{"compound": "amorphous HfO2 with 6.7 OH per nm²", "system": "reaction O-H* + Hf(NMe2)4 → O-Hf(NMe2)3* + HNMe2 (Hf(NMe2)4 = tetrakis(dimethylamido)hafnium) at a full inhibitor layer of dichlorodimethylsilane (bound by SiMe2Cl2 + H* → SiC2H6Cl* + HCl; 3.3 per nm²), 1.19 nm² cell", "method": "r2SCAN+rVV10", "remark": "not checked against measurements; a surface atom is drawn up, over an unknown barrier; one patch of a glass that a learned potential made", "energy of the adsorbed products relative to the separated reactants [eV]": 0.88, "reaction energy between isolated reactants and isolated products [eV]": 1.33}
{"compound": "H/Si0.5Ge0.5(100)-(2×1) (two H per dimer, one on each atom)", "system": "reaction Ge-H* + GeCl4 → Ge-GeCl3* + HCl, 1.22 nm² cell", "method": "optB88-vdW//r2SCAN+rVV10", "remark": "not checked against measurements; one random arrangement of the alloy", "reaction energy between isolated reactants and isolated products [eV]": -0.62}